DFT (LDA) gives PtS2 [P-3m1, trigonal] (-0.8% equibiaxial strain in (0001)) a lowest optical phonon at the zone centre (negative if imaginary) of 299.1 cm⁻¹.
CHGNet 0.3.0 (machine-learned potential) predicts that InGaSc2N4 [R3m, rhombohedral] (-3% equibiaxial strain in (0001)) has an energy relative to the unstrained cell of 15.22 meV/atom and a mean in-plane stress, positive in tension of -5.688 GPa.